H6Si2O in P21 by r2SCAN+D4 => density 1.19 g/cm³, energy above competing phases 57 meV/atom
ScCuGe in P-62m by DFT-PBE => formation energy -0.66 eV per atom
NSO3F3 in P1 by r2SCAN+D3 => formation energy -0.93 eV per atom
MoNBr2 in Ama2 by DFT-PBEsol => width W of the frontier d bands 5.14 eV, strongest hopping in the frontier d bands 0.642 eV, spread of the frontier d orbitals' levels 4.01 eV
EuBeCl4 in I41/amd by DFT (r2SCAN) => formation energy -2.20 eV per atom
PdZn in P213, no spin by DFT (r2SCAN) => shear modulus 22 GPa, Young's modulus 64 GPa
Ti4Ru7Sn4 in P-43m by DFT (r2SCAN) => bulk modulus 204 GPa
Al2SnO5 in C2/c by DFT (r2SCAN) => formation energy -2.71 eV per atom
Na2TcI6 in C2/m by r2SCAN+rVV10 => largest atomic moment 2.32 μB, magnetisation 0.00 T, lead of parallel spins over the best other order -10 meV per magnetic atom
V2Co10PdPt3 in Pmm2, double counting: fixed, kelvin: 600 by PBEsol+DMFT at 600 K with a fixed double counting => magnetic ions' share of the states at the poorer edge of the gap by DMFT, taken as 0 if there is no gap or a wide band sets it 0.0 %
rhombohedral HgTiO3 in R3c by DFT-PBE => volume 12.0 Å³ per atom
ZrOF2 in Imma by DFT-PBE => magnetic moment 0.00 μB per atom
FeAlIrO6 in P312 by r2SCAN+U => density 6.86 g/cm³, energy above competing phases 78 meV/atom, states at Fermi level 0.09 per eV per atom
spinel CoGa2O4 by r2SCAN+U => magnetic moment 0.00 μB per atom
BeB2 in P63/mmc by DFT-PBE => density 2.61 g/cm³, energy above competing phases 135 meV/atom, cohesive energy 5.29 eV/atom, states at Fermi level 0.04 per eV per atom; vs lab value: BeB2 (hexagonal, P6/mmm): density 2.42 g/cm³ (theoretical density)
TlOs2O4(PO4) in P1 by DFT (r2SCAN) => calculated band gap 0.00 eV